DFT results

reaction IrHF2⁺(g) → IrF2(g) + H⁺(g)
functional: ωB97M-V//ωB97X-D3(BJ)
remark: not checked against measurements; unsure, as CCSD(T) disagrees
ΔE of dissociation at 0 K: 5.65 eV

the gas-phase dissociation GaH2(PH3)⁺ → GaH2 + PH3⁺
functional: ωB97M-V//ωB97X-D3(BJ)
remark: not checked against measurements
ΔE of dissociation at 0 K: 4.35 eV

gas-phase dissociation AlMe(NCO)⁻ → AlMe + NCO⁻
functional: ωB97M-V//ωB97X-D3(BJ)
remark: not checked against measurements
ΔE of dissociation at 0 K: 1.75 eV

Br loss from BFBr⁺ to give BF⁺ in the gas phase
functional: ωB97M-V//ωB97X-D3(BJ)
remark: not checked against measurements
ΔE of dissociation at 0 K: 5.41 eV

the gas-phase dissociation PtO(OH)⁺ → Pt(OH)⁺ + O
functional: ωB97M-V//ωB97X-D3(BJ)
remark: not checked against measurements; unsure, as CCSD(T) disagrees; the double hybrid and the other functionals disagree
ΔE of dissociation at 0 K: 3.23 eV

the gas-phase dissociation MoO2Cl2(NMe3)⁻ → MoOCl2(NMe3) + O⁻
functional: ωB97M-V//ωB97X-D3(BJ)
remark: not checked against measurements; a ground state's spin is unsure
ΔE of dissociation at 0 K: 6.18 eV

F loss from BH2F⁺ to give BH2⁺ in the gas phase
functional: ωB97M-V//ωB97X-D3(BJ)
remark: not checked against measurements
ΔE of dissociation at 0 K: 3.64 eV

Cl loss from HfCl(NH2)2⁺ to give Hf(NH2)2⁺ in the gas phase
functional: ωB97M-V//ωB97X-D3(BJ)
remark: not checked against measurements
ΔE of dissociation at 0 K: 5.10 eV

gas-phase dissociation AlHMeCl⁺ → AlMeCl + H⁺
functional: ωB97M-V//ωB97X-D3(BJ)
remark: not checked against measurements
ΔE of dissociation at 0 K: 7.23 eV

the gas-phase dissociation MoBr2(CO)⁻ → MoBr(CO) + Br⁻
functional: ωB97M-V//ωB97X-D3(BJ)
remark: not checked against measurements
ΔE of dissociation at 0 K: 2.20 eV

gas-phase dissociation HfF4(CO)⁺ (in loosely held pieces) → HfF3(CO)⁺ + F
functional: ωB97M-V//ωB97X-D3(BJ)
remark: not checked against measurements; DFT may falsely share the charge between the ion's pieces
ΔE of dissociation at 0 K: 1.37 eV

the gas-phase dissociation MoCl(CO)2⁻ → Mo(CO)2⁻ + Cl
functional: ωB97M-V//ωB97X-D3(BJ)
remark: not checked against measurements; unsure, as CCSD(T) disagrees
ΔE of dissociation at 0 K: 5.65 eV

gas-phase dissociation ZnMeF⁺ → ZnF⁺ + CH3
functional: ωB97M-V//ωB97X-D3(BJ)
remark: not checked against measurements
ΔE of dissociation at 0 K: 1.98 eV

the gas-phase dissociation ZrMeCl3⁻ → ZrCl3⁻ + CH3
functional: ωB97M-V//ωB97X-D3(BJ)
remark: not checked against measurements; a ground state's spin is unsure
ΔE of dissociation at 0 K: 2.85 eV

gas-phase dissociation SiF4(NMe3)⁺ (in loosely held pieces) → SiF4⁺ + NMe3
functional: ωB97M-V//ωB97X-D3(BJ)
remark: not checked against measurements
ΔE of dissociation at 0 K: 7.54 eV

gas-phase dissociation GeH(NMe2)2⁺ → GeH(NMe2) + NMe2⁺
functional: ωB97M-V//ωB97X-D3(BJ)
remark: not checked against measurements; a ground state's spin is unsure; the ion is taken intact, though it has a lower isomer
ΔE of dissociation at 0 K: 4.17 eV